DFT results

HSE predicts that an O vacancy with added 2 H near the interface of SiO2 on the polar faces of 4H-SiC (2.6 Å into a-SiO2 from interface 1, SiO2/4H-SiC(0001) (Si face)) (remark: one site in one model; a metastable level; includes a wider rearrangement of the stack; its rebonding leaves an atom further out short of a bond; this method missed its lab check) has a (+2/+1) charge transition level above the VBM of 4H-SiC of 1.16 eV and a (+1/0) charge transition level above the VBM of 4H-SiC of 0.83 eV.